Computed values

| crystal | method | remark | V_Rh migration barrier along [001] [eV] | V_Rh migration barrier along [1-20] [eV] | E_m^SIA along [001] for Rh [eV] | E_m^SIA along [1-20] for Rh [eV] |
|---|---|---|---|---|---|---|
| Σ5 (210)[001] STGB self-diffusion in fcc Rh | r2SCAN meta-GGA | this method missed its lab check | 0.93 | 1.25 | 0.76 | 1.12 |